Simulation summary

| Compound | Case | Functional | Remark | Shortest O-W distance [Å] | Bader charge of the O solute [e] | Expansion normal to the boundary, relative to the clean one [Å] |
|---|---|---|---|---|---|---|
| O dopant at a symmetric tilt grain boundary in bcc W (Σ17, boundary plane (530), rotation axis [001]) | interstitial, 3.42 solute atoms per nm² | r2SCAN meta-GGA | the solute changed the boundary's structure | 2.08 | -1.29 | 0.23 |